* the aqueous cleavage of the Si-N bond of Si(NHSiH3)2F-NHSiH3 (a cluster model of silicon nitride) by H3PO4 with H3O⁺, 3 further explicit waters, etchant at 1 mol/L, its parts already together, an alternative to the lowest path found, associative path: ωB97M-V/SMD//B3LYP-D4 (remark: this method missed its lab check; ωB97M-V's Si-N barriers are far below those from measured etch rates) Gibbs free energy barrier at 25 °C (largest rise from the reactants or any preceding minimum) 39.6 kJ/mol
* cyclo[CH(SiCl2)CHCHCHCH](ads) → Cp(ads) + SiCl2(ads) on the Si-terminated (111) surface of C54-TiSi2: harmonic transition-state theory on r²SCAN+rVV10//rev-vdW-DF2 (remark: the same calculation in rev-vdW-DF2 missed its lab check on barriers; the surface itself rearranges) log10(k_rev/s⁻¹) at 300 °C, per site at unit coverages 8.3
* a-SiO2 with a surface OH coverage of 4.1 per nm², reaction O-H* + Hf(MeCp)2Me2 → O-Hf(MeCp)2Me* + CH4 (Hf(MeCp)2Me2 = dimethylbis(methylcyclopentadienyl)hafnium) at a full inhibitor layer of bis(dimethylamino)dimethylsilane (bound by SiMe2(NMe2)2 + H* → SiC4H12N* + C2H7N; 2.1 per nm²), 1.45 nm² periodic slab model: ωB97M-V//r²SCAN+rVV10 (remark: not checked against measurements; one patch of a glass that a learned potential made; the slab has a lower form) energy of the transition state with respect to the separated reactants 0.49 eV, energy barrier with respect to the adsorbed state 1.50 eV, shift of the transition-state energy by the inhibitor, inhibited less uninhibited surface, each at its best site 0.95 eV, reaction energy from the separated reactants to the adsorbed products -1.29 eV, overall reaction energy, separated reactants to separated products -1.39 eV
* WI3* on W(110): rev-vdW-DF2 (remark: this method missed its lab check on binding energies; a bond is so stretched that an adsorbate may be little more than its pieces; some starts fell apart, so it may be short-lived) harmonic Gibbs free energy of adsorption at 10 Pa and 200 °C -5.91 eV, harmonic Gibbs free energy of adsorption at 10 Pa and 300 °C -5.61 eV, harmonic Gibbs free energy of adsorption at 10 Pa and 400 °C -5.31 eV
* cobalt disilicide (Fm-3m), fluorite structure, (001)[110] shear, other stress components relaxed: r²SCAN (remark: the structure may change to another form before the highest stress; past the first instability in r2SCAN) relative volume change at 14.9% shear strain 0.7 %, relative volume change at 15.8% shear strain 0.9 %, relative volume change at 17.5% shear strain 1.0 %, relative volume change at 21% shear strain 1.4 %, relative volume change at 24.5% shear strain 1.9 %, relative volume change at 28% shear strain 2.5 %
* free-standing ZrO2 slab (parent phase: tetragonal P42/nmc, orientation: (100), cation layers: 8), indexed with a = 3.6 Å, b = 3.6 Å, c = 5.2 Å, coverage of 1 H2O per 37 Å² on each surface: r²SCAN on r²SCAN+rVV10 geometries (remark: not checked against measurements) parent-crystal ΔE vs. bulk monoclinic (P21/c) 79.8 meV per cation
* Ir(111) with adsorbed HCl and no other surface species or termination layer, coverage 0.98 × 10¹⁴ cm⁻², molecular state: r²SCAN+rVV10 (remark: at best metastable, as a reacted form is lower in r2SCAN+rVV10) shortest Cl_ads–Ir_surf bond distance 2.63 angstrom, largest Cl-H bond length change, adsorbed minus free molecule 0.014 angstrom
* Ca and Hf co-doped wurtzite AlN (8.33% and 8.33% of cation sites, respectively), (0001) film, in-plane biaxial strain -2%, a single quasi-random Al40Ca4Hf4N48 configuration: r²SCAN (remark: not checked against measurements) longitudinal wave velocity along the c axis at constant electric displacement 9.24 km s⁻¹
* fcc Rh(110) with a single C adatom per supercell, slab supercell with a 123 Å² surface area per side: r²SCAN + Boltzmann transport (remark: this method missed its lab check) diffuse scattering fraction 1 - p (0 for specular scattering) 0.619, (ρ_film − ρ0)·t/2 for a thick film with two identical surfaces, averaged over current directions 3.70 μΩ cm nm, dρ/d(1/t) per surface in the thick-film limit, J ∥ [1-10] 3.10 μΩ cm nm, dρ/d(1/t) per surface in the thick-film limit, J ∥ [001] 4.29 μΩ cm nm, diffuse scattering cross-section per defect, σ_diff 13.7 Å², surface-defect resistivity increase times thickness, referred to the clean surface, per 1 nm⁻² of defects 0.82 μΩ cm nm
* amorphous InGaZnO4, O atom (of a hydroxyl; neighbours Zn at 1.93 Å (which has 4 O), Ga at 1.96 Å (6 O); H at 0.992 Å; 0.99 Å from the defect) at interstitial H (charge -1; as a hydroxyl; nearest metals Zn at 2.2 Å, Ga at 2.2 Å, Ga at 2.6 Å, Zn at 2.8 Å and In at 3.1 Å): HSE06 ΔSCF on r²SCAN geometries (remark: a learned potential made the glass; metals trap two of the electrons, and in HSE06 such forms are almost never as stable as charge +1; includes a lasting rearrangement of the glass; without the cell's charged background, about 0.2 eV higher per unit of positive charge) ΔEB(O 1s) with respect to the pristine-film O average 0.58 eV
* gaseous SnF4(CO), name: carbonyltetrafluorotin: binary-encounter-Bethe (BEB) theory on Hartree-Fock orbitals with an ωB97M-V threshold (remark: not checked against measurements; its ionization threshold is unsure) maximum total ionisation cross section by electron impact 8.66 Å², electron energy at the ionization cross section maximum 115 eV
* hafnon (hafnium(IV) silicate), defect pair of substitutional boron on the silicon site and an oxygen vacancy, most stable configuration of each charge state: HSE06 (remark: not checked against measurements) Ω_rel for q = +2 with EF at the valence-band maximum -1.2 Å³, defect relaxation volume in charge state +2 at EF = E_CBM 6.7 Å³
* Au(111) with 0.9 Cl/nm² on the terrace, etch step *AuCl2 + *Cl → AuCl3(g) (the Au is an adatom, and takes Cl from the terrace), in-plane supercell area: 1.16 nm2: RPBE//r²SCAN+rVV10 (remark: not checked against measurements) reaction energy with the separated products as the final state 1.81 eV, ΔE_rxn with the product adsorbed in its lowest-energy form found 0.57 eV, negative of the adsorption energy of the gaseous product in its most stable adsorbed form found 1.24 eV
* AlIr (Pm-3m), diffusion of interstitial chlorine: r²SCAN (remark: not checked against measurements; the real crystal is probably full of vacancies, unlike this ideal one; the small cell strains the interstitial, raising its energy; the small cell strains the saddle, raising its energy) Em (3D diffusion, without ZPE) 0.63 eV, ZPE-corrected migration barrier for 3D diffusion 0.61 eV
* gas-phase ligand-exchange reaction SiH2Cl2 + AlCl3 → SiHCl3 + AlHCl2: r²SCAN-D4//ωB97X-D3(BJ) (remark: not checked against measurements) enthalpy of the singlet transition state relative to the separated reactants at 298 K 57.7 kJ/mol
* the gas-phase dissociative ionization e⁻ + Al(PH3) → Al + PH3⁺ + 2 e⁻: CCSD(T)//ωB97X-D3(BJ) (remark: not checked against measurements) thermochemical threshold Eth(0 K) 10.07 eV
* nickel (Fm-3m), substitutional Os on the Ni site at the 1/2⟨110⟩ edge dislocation, b = 1/2⟨110⟩, line direction ⟨112⟩, slip plane (111), defect spacing of 8.7 Å along the line: RPBE Os nearest-neighbour distance in bulk 2.53 angstrom, q_Löwdin(Os), bulk -0.16 e, Hirshfeld-projected atomic moment of osmium at a bulk site, away from the dislocation 0.44 μ_B
* H2O on 4H-SiC(000-1) terminated by one H atom per surface C atom, coverage 1.02 × 10¹⁴ cm⁻², molecular state: r²SCAN+rVV10 (remark: not checked against measurements) adsorption energy, defined as E(adsorbate/surface) − E(surface) − E(free adsorbate) -0.16 eV
* gaseous AlI, 10 Pa in 100 Pa of N2: unimolecular rate theory on r²SCAN-D4//PBE0-D3(BJ) (remark: the same calculation in ωB97M-V missed its lab check on main-group rates) upper-limit log10 k_tot (k_tot in s⁻¹), single-step unimolecular dissociation, all channels, 100 °C -41.9, upper-limit log10 k_tot (k_tot in s⁻¹), single-step unimolecular dissociation, all channels, 200 °C -31.6, upper-limit log10 k_tot (k_tot in s⁻¹), single-step unimolecular dissociation, all channels, 300 °C -24.9, upper-limit log10 k_tot (k_tot in s⁻¹), single-step unimolecular dissociation, all channels, 400 °C -20.2
* amorphous Al2O3 with 7.2 OH per nm², HfCl4 adsorbed on a full inhibitor layer of acetic acid (bound by AcOH + OH* → C2H3O2* + H2O; 5.4 per nm²), 1.11 nm² cell: transition-state theory on optB88-vdW//r²SCAN+rVV10 (remark: not checked against measurements; one patch of a glass that a learned potential made; the reference layer relaxed to a lower form; the slab has a lower form; with estimated vibrations) Arrhenius parameter Ea of molecular desorption at 250 °C 1.66 eV, log10 of the first-order rate constant for molecular desorption in s⁻¹ at 150 °C -1.1, log10 of the first-order rate constant for molecular desorption in s⁻¹ at 250 °C 2.7, log10 of the first-order rate constant for molecular desorption in s⁻¹ at 350 °C 5.3
* the reaction MoOI3* → MoOI2* + I* on Mo(110): harmonic transition-state theory on rev-vdW-DF2 (remark: this method missed its lab check on barriers; the barrier may be too low, as DFT didn't follow the whole path) log10 kf(200 °C) in s⁻¹ 10.2, log10 kf(300 °C) in s⁻¹ 10.6, log10 kf(400 °C) in s⁻¹ 10.9, log10(k_rev/s⁻¹) at 300 °C, per site at unit coverages 8.6
* aqueous-phase scission of the silicon–oxygen bond in Si(OH)3-OSiF3 (a molecular model for SiO2) by H3PO4, plus 3 explicit H2O, etchant conc. 1 M, proceeding associatively: ωB97M-V/C-PCM//B3LYP-D4 (remark: this method missed its lab check; the change with temperature is unreliable) log10 of the Eyring rate constant per bond (s⁻¹) at 80 °C and 1 M etchant 1.0, log10 of the Eyring rate constant per bond (s⁻¹) at 160 °C and 1 M etchant 1.1
* N at the symmetric tilt GB in hcp Ru with boundary plane (11-21) and tilt axis [1-100], solute coverage of 1.19 nm⁻²: RPBE (remark: the same calculation in r2SCAN missed its lab check) impurity segregation energy at its preferred segregation site, relative to its preferred site in bulk ruthenium (negative if bound) -0.52 eV
* bare monoclinic HfO2(001), ordered monolayer of the carboxylic acid C9H18O2 (R-COOH → RCOO* + H*, R = octyl, H* on a surface anion), 3.79 molecules per nm², 1 per cell: rev-vdW-DF2 (remark: not checked against measurements; includes a rearrangement of the surface) SAM formation energy per molecule vs the unfunctionalized surface and gas-phase precursor (negative if exothermic) -2.96 eV, grafting energy per unit area from the vapour onto the ungrafted surface (negative = favourable) -11.2 eV/nm²
* monoclinic HfO2 (P21/c) alloyed with Gd and Nb at 6.25% and 6.25% of the metal sites, respectively, zero stress, one Hf28Gd2Nb2O64 special quasirandom structure (SQS): HSE06 on r²SCAN+rVV10 geometries (remark: not checked against measurements; 4f levels left out) highest occupied electronic level measured from that of the polar Pca2_1 structure, with energies lined up at the anions 0.01 eV, CBM position referenced to the CBM of the polar Pca21 phase, using anion alignment -0.08 eV
* free pair of neutral cobalt and bismuth atoms, lowest-energy state found, with respect to the isolated atoms: scalar-relativistic MP2 (remark: not checked against measurements; lacks spin-orbit coupling, which matters here; far from CCSD(T), as second order isn't enough) E_int at R = 1.4 Å 29.89 eV, E_int at R = 1.5 Å 17.40 eV, E_int at R = 1.6 Å 9.384 eV
* cubic diindium trioxide, substitutional rhodium on the indium site, lattice site of multiplicity 8 and Wyckoff letter a, bonded to 6 O, bond lengths averaging 2.18 Å: r²SCAN with HSE06 band edges (remark: such peaks were too low in GaN) vertical emission energy for radiative hole capture by the 0 state 1.15 eV
* amorphous In-Ga-Zn oxide (In:Ga:Zn = 1:1:4), O atom (bonded to 1 Ga and 3 Zn; 3.12 Å from the defect) at an O vacancy holding one H (charge -1; as H on metal; the missing O was bonded to 1 In, 1 Ga and 1 Zn; nearest metals Ga at 2.0 Å, In at 2.1 Å, Zn at 2.4 Å, In at 3.2 Å and Zn at 3.5 Å): LAK on r²SCAN geometries (remark: such values missed their lab check; a learned potential made the glass; it may ionize in a larger cell; metals trap two of the electrons, and in HSE06 such forms are almost never as stable as charge +1) ¹⁷O QCC (C_Q) -2.46 MHz
* gaseous MoCl5(SMe2), name: pentachloro(dimethyl sulfide)molybdenum: r²SCAN-D4//ωB97X-D3(BJ) (remark: not checked against measurements) ionisation energy (vertical) 8.22 eV, vertical first electron affinity 3.23 eV, electron affinity (adiabatic) 3.58 eV, anion VDE 3.62 eV
* gaseous Ni(MeCp)(allyl)⁻, doublet, anion of: (allyl)(methylcyclopentadienyl)nickel: ωB97X-D3(BJ) Hirshfeld charge on Ni 0.09 e, Hirshfeld charge on the MeCp ligand -0.56 e, allyl Hirshfeld charge -0.52 e, Hirshfeld spin on Ni 0.80, Hirshfeld spin on the C₅H₄Me ligand 0.09, Hirshfeld spin population on the allyl ligand 0.11
* wurtzite Al0.67Sc0.33N with Y on 16.7% of the cation sites, (0001) film at +3% biaxial strain, one quasi-random Al24Sc16Y8N48 cell: PBEsol (remark: the same calculation in r2SCAN+rVV10 missed its lab check) electromechanical coupling coefficient k_t² 24.2 %
* amorphous oxide with a metal composition of In:Ga:Zn = 2:1:1, In atom (neighbours O at 2.02, 2.02, 2.13, 2.15 and 2.17 Å; nearest metal Zn at 3.08 Å; 2.52 Å from the defect) at interstitial H (charge +1; as a hydroxyl; nearest metals In at 2.4 Å, In at 2.5 Å, Ga at 2.6 Å, In at 2.8 Å and In at 3.0 Å): LAK ΔSCF on r²SCAN geometries (remark: not checked against measurements; a learned potential made the glass; without the cell's charged background, about 0.2 eV higher per unit of positive charge) ΔEB(In 3d) with respect to the pristine-film In average -0.17 eV